Simulation summary

According to DFT-r2SCAN, a two-dimensional crystal of Br3Cl3Ti2 has a maximum local spin moment of 0.825 μ_B.